According to r2SCAN, the (100) surface of Ag3SBr [Cmcm] (remark: perhaps lowered by a distortion) has a surface energy of 0.23 J/m².